Computed values

N2O6Ra in Pa-3
functional: r2SCAN+rVV10
net magnetic moment μ: 0.00 μ_B/atom

calcium indium nitride CaInN in P4/nmm
functional: DFT (r2SCAN)
net magnetic moment μ: 0.00 μ_B/atom

TiTaN3 in R3c
functional: DFT (r2SCAN)
net magnetic moment μ: 0.00 μ_B/atom

Ru2Pd in P-3m1
functional: DFT (r2SCAN)
net magnetic moment μ: 0.00 μ_B/atom

Fe2Co intermetallic in P-3m1
functional: DFT (r2SCAN)
net magnetic moment μ: 2.40 μ_B/atom

NaTh2S3 in P-3m1
functional: DFT (r2SCAN)
net magnetic moment μ: 0.00 μ_B/atom

NaLi5Au3Sn3 intermetallic in P3m1
functional: r2SCAN+rVV10
net magnetic moment μ: 0.00 μ_B/atom

cesium lanthanum bismuth telluride Cs2La3BiTe4 in Cmmm
functional: r2SCAN+rVV10
net magnetic moment μ: 0.00 μ_B/atom

CsMoTcO7 in Pnnm
functional: r2SCAN+U+rVV10
net magnetic moment μ: 0.00 μ_B/atom

magnesium beryllium fluoride MgBe2F6 in C2
functional: HSEsol
net magnetic moment μ: 0.00 μ_B/atom

tantalum molybdenum oxide TaMoO4 in Pbcn
functional: hybrid DFT (HSE06)
net magnetic moment μ: 0.00 μ_B/atom

CaScHf3N5 in R3m
functional: DFT (r2SCAN)
net magnetic moment μ: 0.00 μ_B/atom

Al2GeTe in I-42d
functional: HSE06+D3
net magnetic moment μ: 0.00 μ_B/atom

F2OSeTb2 in P63/m
functional: DFT (r2SCAN)
remark: 4f moments left out
net magnetic moment μ: 0.00 μ_B/atom

1T-FeTe2
functional: r2SCAN+rVV10
net magnetic moment μ: 0.00 μ_B/atom

iridium oxide IrO3 in Im-3
functional: DFT (r2SCAN)
net magnetic moment μ: 0.00 μ_B/atom

LiNbO3-type FeScO3 in R3c
functional: DFT (PBEsol)
remark: the magnetic order is undecided
net magnetic moment μ: 0.00 μ_B/atom

K2Pt intermetallic in I4/mcm
functional: r2SCAN+rVV10
remark: the magnetic order is undecided
net magnetic moment μ: 0.08 μ_B/atom

Fe2HfRu2Si2Zr in P-4m2
functional: DFT (r2SCAN)
net magnetic moment μ: 0.00 μ_B/atom

strontium tin nitride Sr4SnN4 in P-1
functional: DFT (r2SCAN)
net magnetic moment μ: 0.00 μ_B/atom

Lu3Ag2Zn2 intermetallic in I4/mmm
functional: DFT (r2SCAN)
net magnetic moment μ: 0.00 μ_B/atom

AsO2 in C2/c
functional: r2SCAN+rVV10
net magnetic moment μ: 0.00 μ_B/atom

Ti5RuSb2 in I4/mcm
functional: DFT (r2SCAN)
net magnetic moment μ: 0.00 μ_B/atom

lead fluoride PbF3 in P21/m
functional: HSE06+D3
net magnetic moment μ: 0.00 μ_B/atom

gadolinium silver gallium oxide Gd8AgGa7O24 in P-1
functional: hybrid DFT (HSE06)
remark: the magnetic order is undecided
net magnetic moment μ: 0.00 μ_B/atom

magnesium scandium oxide Mg2Sc2O5 in C2/c
functional: DFT (r2SCAN)
net magnetic moment μ: 0.00 μ_B/atom

Ga2GeMgP4 in I-4
functional: r2SCAN+rVV10
net magnetic moment μ: 0.00 μ_B/atom

Lu15O48PbTcW7 in P1
functional: HSEsol
net magnetic moment μ: 0.00 μ_B/atom

Rh7Au5Be10 intermetallic in R-3m
functional: DFT (r2SCAN)
net magnetic moment μ: 0.00 μ_B/atom

RhZn intermetallic in Pm-3m
functional: DFT (r2SCAN)
net magnetic moment μ: 0.00 μ_B/atom

nickel scandium ruthenium telluride NiSc2RuTe2 in I-42d
functional: r2SCAN+rVV10
net magnetic moment μ: 0.00 μ_B/atom

cesium calcium yttrium telluride CsCaYTe3 in P21/m
functional: r2SCAN+rVV10
net magnetic moment μ: 0.00 μ_B/atom